{"compound": "Hf7Rh6", "space_group": "R-3m", "method": "GGA-PBEsol", "cell volume per atom [Å³ per atom]": 17}
{"compound": "orthorhombic Al5Y4Zn", "space_group": "Amm2", "system": "+1% uniaxial deformation along [100], cell otherwise fixed", "method": "HSE06 hybrid DFT", "average DOS within approximately ±0.2 eV of the Fermi level [states/eV per atom]": 0.612, "E_strain [meV/atom]": 1.059, "stress along the uniaxial loading direction (positive for tension) [GPa]": 1.535}